| Formula | Space group | System | Theory | Mean outward shift of the defect site's first shell of neighbours [Å] | Largest shift of a host atom [Å] |
|---|---|---|---|---|---|
| FeNiSi4 | R-3m | neutral Si vacancy (4-fold site), 24-atom cell | PBE | 0.010 | 0.137 |
| ZrSnHf2Si4O16 | Immm, no. 71 | V_{Si}^0 (site 2 of 2), cell size N_atoms = 24 | PBE | 0.303 | 0.633 |